1. amorphous SiO2 with 4.1 OH per 100 Å² of surface, reaction O-H* + Ru(EtCp)2 → O-Ru(EtCp)* + EtCpH (Ru(EtCp)2 = bis(ethylcyclopentadienyl)ruthenium) at a full inhibitor layer of pivalic acid (bound by tBuCOOH + OH* → C5H9O2* + H2O; 2.8 per nm²), less one molecule per cell,, surface cell area 1.45 nm²: optB88-vdW//r²SCAN+rVV10 (remark: not checked against measurements; one patch of a glass that a learned potential made; the separated products may be too high; the slab has a lower form) net reaction energy with reactants and products at infinite separation 1.59 eV
2. InGaZnO4 with an amorphous structure, In atom (bonded to 5 O; to 4 O without the defect; 2.20 Å from the defect) at an O vacancy (charge +2; the missing O was bonded to 3 In and 1 Zn; nearest metals In at 2.2 Å, In at 2.4 Å, Zn at 2.5 Å, In at 2.5 Å and Zn at 3.1 Å): r²SCAN (remark: such values missed their lab check, which had only other elements; a learned potential made the glass) ¹¹⁵In nuclear quadrupole coupling constant (C_Q) 253 MHz, quadrupolar asymmetry 0.74